DFT results

When the band of the bend of OH bonded to three Y (the higher in wavenumber of 2 such; one mode per cell) at the reacting site before the step O-H* + SiMe3(NMe2) → O-SiMe3* + HNMe2 on hydroxylated bixbyite Y2O3(111), with 3.1 bridging OH per nm² (1.9 nm² cell) is calculated with r2SCAN+rVV10 (remark: such values missed their lab check in r2SCAN+rVV10), the harmonic wavenumber is 572 cm-1 and the harmonic wavenumber with D in place of H is 423 cm-1.
When bismuth on the aluminum site in Al₃Sc (space group No. 221) is calculated with RPBE on r2SCAN geometries (remark: not checked against measurements), the solution energy (against bulk Bi and bulk Al) is 1.71 eV.
When wz-ZnO with Al and compensating vacancies on 8.33% and 4.17% of the cation lattice sites, respectively (stress-free, one quasi-random Zn42Al4O48 cell, uniform polarization reversal through the layered hexagonal structure) is calculated with DFT-LDA (remark: not checked against measurements), the switching barrier is 90.5 meV per formula unit and the energy of the reversed state relative to the start, with the dopants left in place is 0.1 meV per formula unit.
When the reaction O-H* + GaBr3 → O-GaBr2* + HBr (first ligand exchange) on hydroxylated beta-Ga2O3 (010) surface with 5.8 terminal and 5.8 bridging OH groups per square nanometre (1.37 nm² cell) is calculated with transition-state theory on rev-vdW-DF2//r2SCAN+rVV10 (remark: r2SCAN+rVV10 missed its lab check on barriers; a lower path may exist; the products lie above the transition state; the saddle may be that of another motion; this method's largest rise lies between other states), the log10 of the rate constant of crossing the barrier in s⁻¹ (from an intermediate, 100 °C) is 4.1, the log10 of the rate constant of crossing the barrier in s⁻¹ (from an intermediate, 200 °C) is 6.2, the log10 of the rate constant of crossing the barrier in s⁻¹ (from an intermediate, 300 °C) is 7.6 and the log10 of the rate constant of crossing the barrier in s⁻¹ (from an intermediate, 400 °C) is 8.6.
When Co_La in hexagonal La2O3 (charge +2, spin 3, about Cs symmetry, nucleus: La with 7 O at 2.32 to 2.77 Å, 3.38 Å from the atom with the most spin, mean of 2 alike) is calculated with PBEsol on HSE06 geometries (remark: a lower, rearranged state exists; not a gapped ground state in this method), the net spin on the atom (in its Voronoi cell) is 0.007 electrons.
We ran r2SCAN meta-GGA on the S_Si-In_Si complex in Si (in its lowest form at each charge) and found that its relaxation volume (charge +1, Fermi level at the valence band top) is 10.7 Å³, its relaxation volume (charge +1, Fermi level at the conduction band bottom) is 7.9 Å³, its slope of the formation energy with tensile biaxial strain in the (001) plane (charge +1, Fermi level at the valence band top) is -82 meV/%, its slope of the formation energy with tensile strain under uniaxial stress along [110] (charge +1, Fermi level at the valence band top, minimum over orientations) is -41 meV/% and its slope of the formation energy with tensile strain under uniaxial stress along [110] (charge +1, Fermi level at the valence band top, maximum over orientations) is -36 meV/%.
When an Al atom (in CH3Al; bonded to C, and to 4 Ta of the surface) of the adsorbed product of the step AlMe2* → AlMe* + Me* (earlier: AlMe3 monomer dissociates at its bond to Me) on pristine Ta(110) (coverage 0.81 per nm²) is calculated with RPBE ΔSCF on r2SCAN+rVV10 geometries (remark: its lab check passed, but had no case like this; its calibration, in a metal, may not carry over; the product may have lower forms), the core-level Al 2p3/2 binding energy (from the Fermi level, calibrated to one measured line) is 72.02 eV.
When the gas-phase ion-pair formation e⁻ + AlCl2(hmds) → AlCl2⁻ + hmds⁺ (rearranged) + e⁻ (hmds: bis(trimethylsilyl)amido) is calculated with ωB97M-V//ωB97X-D3(BJ) (remark: not checked against measurements), the thermochemical threshold energy at 0 K is 8.08 eV.